Simulation summary

When the cleavage of the Al–N(CH₃)₂ bond in Al(N(CH₃)₂)(acac)* to form Al(acac)* and N(CH₃)₂* on Al/Ni-terminated NiAl(110) (acac: acetylacetonate) is calculated with harmonic transition-state theory on RPBE//rev-vdW-DF2, the log10 of the rate constant of the forward reaction in s⁻¹ at 200 °C is 4.2, the log10 of the rate constant of the forward reaction in s⁻¹ at 300 °C is 5.9, the log10 of the rate constant of the forward reaction in s⁻¹ at 400 °C is 7.0 and the log10 kb (s⁻¹ per site, unit coverages) at 300 °C is 12.6.
We ran harmonic transition-state theory on rev-vdW-DF2 on CH₂CH(a) → CH₂C(a) + H(a) on NiSi(111)-Ni/Si (remark: this method missed its lab check on barriers) and found that its log10 of the rate constant of the forward reaction in s⁻¹ at 200 °C is -6.2, its log10 of the rate constant of the forward reaction in s⁻¹ at 300 °C is -2.7, its log10 of the rate constant of the forward reaction in s⁻¹ at 400 °C is -0.3 and its log10 kb (s⁻¹ per site, unit coverages) at 300 °C is 0.0.
We ran harmonic transition-state theory on RPBE//rev-vdW-DF2 on cyclo[CCH₂CH₂CHCHCH₂CHCH]* + O* → cyclo[CCCH₂CH₂CHCHCH₂CH]* + OH* on Rh(211) and found that its log10 of the site-normalized forward rate constant in s⁻¹ at unit coverages, 200 °C is -2.6, its log10 of the site-normalized forward rate constant in s⁻¹ at unit coverages, 300 °C is 0.1, its log10 of the site-normalized forward rate constant in s⁻¹ at unit coverages, 400 °C is 2.1 and its log10 kb (s⁻¹ per site, unit coverages) at 300 °C is -0.8.
When AlHI₂(a) → AlHI(a) + I(a) on IrAl(110)-Al/Ir is calculated with harmonic transition-state theory on optB88-vdW//rev-vdW-DF2 (remark: the same calculation in rev-vdW-DF2 missed its lab check on barriers; a bond is so stretched that an adsorbate may be little more than its pieces; the barrier may be too low, as DFT didn't follow the whole path), the log10 of the rate constant of the forward reaction in s⁻¹ at 200 °C is 9.4, the log10 of the rate constant of the forward reaction in s⁻¹ at 300 °C is 9.9, the log10 of the rate constant of the forward reaction in s⁻¹ at 400 °C is 10.3 and the log10 kb (s⁻¹ per site, unit coverages) at 300 °C is 6.8.
We ran harmonic transition-state theory on optB88-vdW//rev-vdW-DF2 on the MoCl(a) → Mo(a) + Cl(a) step on a tetragonal MoSi₂(112) slab with Si termination and a pre-existing O adlayer of 12.1 atoms per nm² (A = 1.24 nm²) (remark: the same calculation in rev-vdW-DF2 missed its lab check on clean surfaces' barriers; the surface itself rearranges; the layer rearranges into a higher form than its reference, and a lower one may exist; an adsorbed atom has sunk below the surface; the layer has a lower arrangement that the search missed; the saddle has no imaginary mode on a rigid slab; may include a further rebuilding of the surface) and found that its log10 of the rate constant of the forward reaction in s⁻¹ at 200 °C is 11.6, its log10 of the rate constant of the forward reaction in s⁻¹ at 300 °C is 11.8, its log10 of the rate constant of the forward reaction in s⁻¹ at 400 °C is 11.9 and its log10 kb (s⁻¹ per site, unit coverages) at 300 °C is 6.0.
We ran harmonic transition-state theory on r²SCAN+rVV10//rev-vdW-DF2 on the reaction Rh(CH₂CHCH₂)* → Rh* + CH₂CHCH₂* on Al/Rh-terminated RhAl(110) (remark: the same calculation in rev-vdW-DF2 missed its lab check on barriers; DFT didn't follow the whole path) and found that its log10 of the rate constant of the forward reaction in s⁻¹ at 200 °C is 2.2, its log10 of the rate constant of the forward reaction in s⁻¹ at 300 °C is 4.1, its log10 of the rate constant of the forward reaction in s⁻¹ at 400 °C is 5.4 and its log10 kb (s⁻¹ per site, unit coverages) at 300 °C is 7.0.
When the decomposition of surface-bound SiHF₃ to surface-bound SiHF₂ and fluorine adatom on W(110) is calculated with harmonic transition-state theory on rev-vdW-DF2 (remark: this method missed its lab check on barriers; it probably has a faster way to split; the saddle is mainly another motion than the bond's breaking), the log10 of the rate constant of the forward reaction in s⁻¹ at 200 °C is 8.8, the log10 of the rate constant of the forward reaction in s⁻¹ at 300 °C is 9.3, the log10 of the rate constant of the forward reaction in s⁻¹ at 400 °C is 9.6, the log10 kb (s⁻¹ per site, unit coverages) at 300 °C is -0.6 and the log10 of the probability of reaction per surface impingement from the gas at 300 °C is -4.2.
When SiFN(CH₃)₂(ads) → SiN(CH₃)₂(ads) + F(ads) on Si-terminated tetragonal WSi₂(112) is calculated with harmonic transition-state theory on r²SCAN+rVV10//rev-vdW-DF2 (remark: the same calculation in rev-vdW-DF2 missed its lab check on barriers), the log10 of the rate constant of the forward reaction in s⁻¹ at 200 °C is 3.8, the log10 of the rate constant of the forward reaction in s⁻¹ at 300 °C is 5.6, the log10 of the rate constant of the forward reaction in s⁻¹ at 400 °C is 6.8 and the log10 kb (s⁻¹ per site, unit coverages) at 300 °C is 3.8.
We ran harmonic transition-state theory on rev-vdW-DF2 on the reaction MoO2* → MoO* + O* on Mo/N-terminated β-Mo2N(001) (remark: this method missed its lab check on barriers) and found that its log10 of the rate constant of the forward reaction in s⁻¹ at 200 °C is -6.6, its log10 of the rate constant of the forward reaction in s⁻¹ at 300 °C is -3.1, its log10 of the rate constant of the forward reaction in s⁻¹ at 400 °C is -0.7 and its log10 kb (s⁻¹ per site, unit coverages) at 300 °C is 9.6.
We ran harmonic transition-state theory on rev-vdW-DF2 on SiCl₃CH₂CHCH₂ dissociation into CH₂CHCH₂ and SiCl₃ on the Si-terminated (011) surface of IrSi (lattice axes b < a < c) (remark: this method missed its lab check on barriers) and found that its log10 of the rate constant of the forward reaction in s⁻¹ at 200 °C is -0.6, its log10 of the rate constant of the forward reaction in s⁻¹ at 300 °C is 1.9, its log10 of the rate constant of the forward reaction in s⁻¹ at 400 °C is 3.7, its log10 kb (s⁻¹ per site, unit coverages) at 300 °C is -8.7 and its log10 of the probability of reaction per surface impingement from the gas at 300 °C is -6.3.
We ran harmonic transition-state theory on r²SCAN+rVV10//rev-vdW-DF2 on the elementary step CH₂CCCCH* + O* → CHCCCCH* + OH* on Mo(110) (remark: the same calculation in rev-vdW-DF2 missed its lab check on barriers) and found that its log10 of the site-normalized forward rate constant in s⁻¹ at unit coverages, 200 °C is -1.0, its log10 of the site-normalized forward rate constant in s⁻¹ at unit coverages, 300 °C is 1.4, its log10 of the site-normalized forward rate constant in s⁻¹ at unit coverages, 400 °C is 3.1 and its log10 kb (s⁻¹ per site, unit coverages) at 300 °C is 6.3.
We ran harmonic transition-state theory on RPBE//rev-vdW-DF2 on the bimolecular surface step from Al(N(CH₃)₂)3* + RuF₅* to Al(N(CH₃)₂)3F* + RuF₄* on RuAl(100) terminated by Al atoms (remark: the saddle has no imaginary mode on a rigid slab; further bonds break past the saddle) and found that its log10 of the site-normalized forward rate constant in s⁻¹ at unit coverages, 200 °C is 7.9, its log10 of the site-normalized forward rate constant in s⁻¹ at unit coverages, 300 °C is 8.7, its log10 of the site-normalized forward rate constant in s⁻¹ at unit coverages, 400 °C is 9.3 and its log10 kb (s⁻¹ per site, unit coverages) at 300 °C is -5.3.
We ran harmonic transition-state theory on rev-vdW-DF2 on acac ligand loss from adsorbed Ru(acac)(CO)₂ to give Ru(CO)₂* and acac* on Ru(0001) (acac: acetylacetonate) (remark: this method missed its lab check on barriers) and found that its log10 of the rate constant of the forward reaction in s⁻¹ at 200 °C is 4.8, its log10 of the rate constant of the forward reaction in s⁻¹ at 300 °C is 6.5, its log10 of the rate constant of the forward reaction in s⁻¹ at 400 °C is 7.7 and its log10 kb (s⁻¹ per site, unit coverages) at 300 °C is 7.5.
When CHCCHCCF₂(ads) → CCCHCCF₂(ads) + H(ads) on Al-terminated θ-phase CuAl₂(001) is calculated with harmonic transition-state theory on RPBE//rev-vdW-DF2, the log10 of the rate constant of the forward reaction in s⁻¹ at 200 °C is -4.8, the log10 of the rate constant of the forward reaction in s⁻¹ at 300 °C is -1.6, the log10 of the rate constant of the forward reaction in s⁻¹ at 400 °C is 0.6, the log10 kb (s⁻¹ per site, unit coverages) at 300 °C is 5.4 and the log10 of the probability of reaction per surface impingement from the gas at 300 °C is 0.0.
When the surface reaction COOH(a) → CO(a) + OH(a) over Al-terminated TiAl(110) (γ phase) is calculated with harmonic transition-state theory on rev-vdW-DF2 (remark: this method missed its lab check on barriers), the log10 of the rate constant of the forward reaction in s⁻¹ at 200 °C is 12.8, the log10 of the rate constant of the forward reaction in s⁻¹ at 300 °C is 12.8, the log10 of the rate constant of the forward reaction in s⁻¹ at 400 °C is 12.9 and the log10 kb (s⁻¹ per site, unit coverages) at 300 °C is -0.1.
When the reaction AlH3(N(CH3)3)* → AlH3* + N(CH3)3* on Al/Sc-terminated Al3Sc(111) precovered with 10.3 Sc per nm² (A = 1.16 nm²) is calculated with harmonic transition-state theory on rev-vdW-DF2 (remark: this method missed its lab check on clean surfaces' barriers; it may split as it lands; may be too fast, as any rise to the separated fragments isn't counted; further bonds break past the saddle), the log10 of the rate constant of the forward reaction in s⁻¹ at 200 °C is 8.7, the log10 of the rate constant of the forward reaction in s⁻¹ at 300 °C is 9.6 and the log10 of the rate constant of the forward reaction in s⁻¹ at 400 °C is 10.3.